Calculated properties

[PET-OMat-S (machine-learned potential)] U3Sb4 in #220, substitutional Zr on the U site, substituted fraction x = 1/12: substitution energy = -0.68 eV
[HSE06 hybrid DFT] TiMo2TaS8 in P-6m2, Re substituting for Mo, 1 in 6 (remark: doubtful: it includes the strain energy of another functional's geometry): substitution energy = 1.38 eV
[DFT (PBEsol)] ZnIn2Se4 in I41/amd, Ga substituting for Zn, 1 in 4: substitution energy = 0.49 eV
[HSE06 hybrid DFT] Ru2O5 in C2/c, C substituting for O (site 3 of 3), 1 in 20: substitution energy = 3.88 eV